r2SCAN meta-GGA predicts that the (111) surface plane of bismuth indate (BiInO₃) (space group C2/c, No. 15) (terminated by half a layer of O over Bi) has an outer atoms move out from slab middle (O) of -0.10 Å.
r2SCAN meta-GGA predicts that the (0001) surface of ZrAuGa (space group P-6m2) (ending in half a plane of Zr over Au) has an outer atoms move out from slab middle (Zr) of -0.53 Å.
r2SCAN+U predicts that the (201̄) surface plane of lithium cerium tetraphosphate (LiCeP₄O₁₂) (space group C2/c, No. 15) (terminated by O over O and P) has an outer atoms move out from slab middle (O) of -0.12 Å.
r2SCAN meta-GGA predicts that the (120) surface of Zn2SnGeN4 (space group Pmn21) (ending in ZnN over Sn, N and ZnN) has an outer atoms move out from slab middle (N) of 0.02 Å and an outer atoms move out from slab middle (Zn) of -0.24 Å.
r2SCAN meta-GGA predicts that a (103)-oriented Rh₂SrP₂ surface (space group I4/mmm, No. 139) (terminated by Rh over P) has an outer atoms move out from slab middle (Rh) of -0.36 Å.
r2SCAN meta-GGA gives the (10-11) surface of Sr2CaO3 (space group P-3m1) (ending in half a plane of Ca over O) an outer atoms move out from slab middle (Ca) of -0.29 Å.
r2SCAN meta-GGA gives a (110)-oriented B32 ZnLi surface (terminated by ZnLi over ZnLi) an outer atoms move out from slab middle (Li) of 0.10 Å and an outer atoms move out from slab middle (Zn) of -0.20 Å.
r2SCAN+rVV10 predicts that the (20-1) surface of BiIn2GaS6 (space group P21/m) (ending in S over BiS) has an outer atoms move out from slab middle (S) of 0.02 Å.
r2SCAN meta-GGA gives the (10-10) surface of Dy3CoAlS7 (space group P63) (ending in S over S and Dy) an outer atoms move out from slab middle (S) of -0.26 Å.
r2SCAN+U predicts that a (001)-oriented Fe₂GdBaO₅ surface (space group Pmma, No. 51) (terminated by half a layer of Ba₂O₂ over Fe) has an outer atoms move out from slab middle (O) of -0.07 Å and an outer atoms move out from slab middle (Ba) of -0.13 Å.
r2SCAN meta-GGA gives a (010)-oriented Al₂NiHo surface (space group Cmcm, No. 63) (terminated by Ho over 2 Al) an outer atoms move out from slab middle (Ho) of -0.18 Å.
r2SCAN meta-GGA predicts that a (0001)-oriented Na₂Nb₂P₆O₂₁ surface (space group P6₃/m, No. 176) (terminated by half a layer of Na over Nb) has an outer atoms move out from slab middle (Na) of -0.24 Å.
r2SCAN meta-GGA predicts that the (001) surface of ZnNbO3F (space group C2/m) (ending in O over O and ZnNbF) has an outer atoms move out from slab middle (O) of -0.09 Å.
r2SCAN meta-GGA predicts that a (101̄1)-oriented ZnBaSi surface (space group P6₃/mmc, No. 194) (terminated by half a layer of Ba over Zn) has an outer atoms move out from slab middle (Ba) of -0.22 Å.
r2SCAN meta-GGA gives a (110)-oriented AgRhS₂O₈ surface (space group C2/m, No. 12) (terminated by half a layer of O over S, half a layer of O and 2 O) an outer atoms move out from slab middle (O) of -0.17 Å.
r2SCAN+U predicts that the (20-1) surface of Sr2Co(BO3)2 (space group C2/m) (ending in O over B) has an outer atoms move out from slab middle (O) of -0.51 Å.
r2SCAN+rVV10 gives a (100)-oriented Sr₃SiO surface (space group Pnma, No. 62) (terminated by 2 Sr over Si) an outer atoms move out from slab middle (Sr) of -0.28 Å.
r2SCAN meta-GGA gives a (001)-oriented Ru₂BiBa₃O₉ surface (space group C2/c, No. 15) (terminated by half a layer of Bi over O) an outer atoms move out from slab middle (Bi) of -0.12 Å.
r2SCAN meta-GGA predicts that a (0001)-oriented Zn₂Au₂MgSc surface (space group P3̄m1, No. 164) (terminated by half a layer of Mg over AuZn) has an outer atoms move out from slab middle (Mg) of -0.23 Å.
r2SCAN+rVV10 predicts that a (111)-oriented cesium silver antimony chloride double perovskite surface (terminated by half a layer of Ag over CsCl₃) has an outer atoms move out from slab middle (Ag) of -1.11 Å.
r2SCAN meta-GGA predicts that a (0001)-oriented Ti₃NiS₆ surface (space group R3̄, No. 148) (terminated by half a layer of Ni over 3 S) has an outer atoms move out from slab middle (Ni) of -0.67 Å.
r2SCAN meta-GGA gives a (112)-oriented Al₄PtIr₃La₂ surface (space group P4̄m2, No. 115) (terminated by IrAl over La₂IrPtAl₂) an outer atoms move out from slab middle (Ir) of -0.37 Å and an outer atoms move out from slab middle (Al) of 0.05 Å.
r2SCAN+rVV10 gives the (-113) surface of C26H22Bi2Br6S4 (space group P-1) (ending in H over H2S) an outer atoms move out from slab middle (H) of -0.07 Å.
r2SCAN meta-GGA gives the (001) surface of Sr2V2O7 (space group P-1) (ending in O over O and SrO) an outer atoms move out from slab middle (O) of -0.04 Å.
r2SCAN meta-GGA predicts that a (110)-oriented Zn₃AuIr₂ surface (space group Cmmm, No. 65) (terminated by half a layer of Au over Zn) has an outer atoms move out from slab middle (Au) of -0.10 Å.
r2SCAN+rVV10 predicts that the (111) surface of ThSb (space group Fm-3m) (ending in half a plane of Sb over Th) has an outer atoms move out from slab middle (Sb) of -0.07 Å.
r2SCAN meta-GGA gives a (111)-oriented Sn₃Eu surface (space group Pm3̄m, No. 221) (terminated by Sn3Eu over Sn3Eu) an outer atoms move out from slab middle (Sn) of -0.03 Å and an outer atoms move out from slab middle (Eu) of -0.09 Å.
r2SCAN meta-GGA gives a (101)-oriented Au₂Er₅Sb surface (space group I4/mcm, No. 140) (terminated by half a layer of Er over Er and Au) an outer atoms move out from slab middle (Er) of -0.21 Å.
r2SCAN meta-GGA gives a (100)-oriented AlAu₂U surface (space group Pnma, No. 62) (terminated by U over Al) an outer atoms move out from slab middle (U) of -0.14 Å.
r2SCAN meta-GGA predicts that the (001) surface of Ca4Ni3(CN)2C (space group C2/m) (ending in Ca over N) has an outer atoms move out from slab middle (Ca) of -0.12 Å.
r2SCAN+rVV10 predicts that a (001)-oriented MnCaBaTe₃ surface (space group Cmcm, No. 63) (terminated by half a layer of Ca over Te) has an outer atoms move out from slab middle (Ca) of -0.19 Å.
r2SCAN+rVV10 gives the (110) surface of Tl2PdSe2 (space group Pbam) (ending in Tl over Se) an outer atoms move out from slab middle (Tl) of -0.24 Å.